| formula | symmetry | functional | Fermi-level density of states [per eV per atom] |
|---|---|---|---|
| CaCuNi | Cm, #8 | r²SCAN | 0.51 |
| Mg3PtY4 | P4/mmm, #123 | r²SCAN | 0.69 |
| Th2Cu4GaSi3 | P-4m2 | r²SCAN | 0.26 |
| PdRhS4V | Imma, #74 | r²SCAN | 0.69 |
| NbNiB2 | Pnma | r²SCAN | 0.23 |
| Y3Ni3Cu | Cmcm | r²SCAN | 0.62 |
| Hf2PdTi | P4/mmm, #123 | r²SCAN | 0.74 |
| ScZn11Ga | C2/m | r²SCAN | 0.23 |
| Co4Hf2Si4Zr | Immm, #71 | r²SCAN | 0.42 |
| Al5Fe4Ru | P4/mmm, #123 | r²SCAN | 0.35 |
| Sc2ZnSe | Cmcm | r²SCAN | 0.64 |
| SbP4O12 | C2/c | r²SCAN | 0.15 |
| AlMg14Zr | Amm2, #38 | r²SCAN | 0.46 |
| Cu2Au6Ge | C2/m | r²SCAN | 0.29 |
| LaPRh2Sn | P4/nmm, #129 | r²SCAN | 0.38 |
| ClI7Sc3 | Cm, #8 | r²SCAN+rVV10 | 0.38 |
| Rh2AuSi4 | R-3m | r²SCAN | 0.32 |
| CuLaMnSi2 | I-4m2, #119 | r²SCAN | 0.42 |
| CoSc6Te2 | P-62m, #189 | r²SCAN | 0.68 |
| Sc4Mg3Al | R-3m | r²SCAN | 0.90 |
| AuC2GeMn4 | P-6m2, #187 | r²SCAN | 0.44 |
| C20H8NiS12 | P-1, #2 | r²SCAN+rVV10 | 0.076 |
| Sc5TiZn4 | P4/mmm | r²SCAN | 0.69 |
| Pt2Cu2P | Ccc2 | r²SCAN | 0.33 |
| Ga5Ti5Zn2 | C2/m, #12 | r²SCAN | 0.46 |
| NRe2Zr4 | Fd-3m, #227 | r²SCAN | 0.62 |
| Cu2GaPt8 | C2/m, #12 | r²SCAN | 0.68 |
| GdPtSn | Pnma | r²SCAN | 0.43 |
| Al2Y2Zn | P4/mbm, #127 | r²SCAN | 0.37 |
| LaAg2As2 | I4/mmm | r²SCAN | 0.43 |
| Ir3MnTi4 | I4/mmm, #139 | r²SCAN | 0.73 |
| Cl5Cu2Mn | Cm, #8 | r²SCAN+U+rVV10 | 0.034 |